{"formula": "YLaCs2Se4", "sg": "P2/m, no. 10", "xc": "HSE06", "theoretical electronic band gap [eV]": 2.73}
{"formula": "TcCuI6", "sg": "C2/m, no. 12", "xc": "r2SCAN+rVV10", "theoretical electronic band gap [eV]": 0.00}
{"formula": "Zn9Ru2Ca3", "sg": "Immm, no. 71", "xc": "r2SCAN", "theoretical electronic band gap [eV]": 0.00}
{"formula": "LiBaInBr4", "sg": "P21/m", "xc": "r2SCAN+rVV10", "theoretical electronic band gap [eV]": 3.28}
{"formula": "ZnPt3Sr2Sb4", "sg": "P-4m2, no. 115", "xc": "HSE06", "theoretical electronic band gap [eV]": 0.00}
{"formula": "NaErWMoO8", "sg": "I-4", "xc": "r2SCAN", "remark": "4f levels left out", "theoretical electronic band gap [eV]": 3.66}
{"formula": "SrYAuTe3", "sg": "Cmcm", "xc": "HSE06", "theoretical electronic band gap [eV]": 1.24}
{"formula": "C11H9NO4", "sg": "P21, no. 4", "xc": "HSE06", "theoretical electronic band gap [eV]": 4.06}
{"formula": "V5CaO7", "sg": "P21/c, no. 14", "xc": "HSE06", "theoretical electronic band gap [eV]": 0.92}
{"formula": "NiMnV2O7", "sg": "C2", "xc": "HSE06", "theoretical electronic band gap [eV]": 2.44}
{"formula": "BiInPd14", "sg": "P4/mmm, no. 123", "xc": "HSE06", "theoretical electronic band gap [eV]": 0.00}
{"formula": "CaAgAlF6", "sg": "P-31c", "xc": "r2SCAN", "theoretical electronic band gap [eV]": 3.55}
{"formula": "KPaP2O8", "sg": "P-3, no. 147", "xc": "HSE06", "theoretical electronic band gap [eV]": 4.46}
{"formula": "Cd3Sc2Ge3O12", "sg": "Ia-3d", "xc": "HSE06", "theoretical electronic band gap [eV]": 4.18}
{"formula": "FeNi6Pt5", "sg": "Immm", "xc": "r2SCAN", "theoretical electronic band gap [eV]": 0.00}
{"formula": "CoMg30YO32", "sg": "P4/mmm, no. 123", "xc": "HSE06", "theoretical electronic band gap [eV]": 2.31}
{"formula": "ordered Hf0.5Zr0.5AuGa", "sg": "P-6m2, no. 187", "xc": "r2SCAN", "theoretical electronic band gap [eV]": 0.00}
{"formula": "Na4Cr3VSe8", "sg": "R-3m", "xc": "HSE06", "theoretical electronic band gap [eV]": 1.19}
{"formula": "Pd2CoNa2O6", "sg": "C2/m, no. 12", "xc": "r2SCAN+U", "theoretical electronic band gap [eV]": 1.20}
{"formula": "NbLi4KO5", "sg": "P-1, no. 2", "xc": "HSE06", "theoretical electronic band gap [eV]": 5.60}
{"formula": "CuMn5O12", "sg": "C2/m", "xc": "r2SCAN+U+rVV10", "theoretical electronic band gap [eV]": 0.34}
{"formula": "Ba2ScVO6", "sg": "Fm-3m", "xc": "HSE06", "theoretical electronic band gap [eV]": 2.70}
{"formula": "cubic barium cerium oxide", "xc": "HSE06", "theoretical electronic band gap [eV]": 4.27, "measured": "BaCeO3 (perovskite, Pnma): band gap = 3.2 eV"}
{"formula": "YGdH2Br4", "sg": "P-6m2, no. 187", "xc": "HSE06", "theoretical electronic band gap [eV]": 4.60}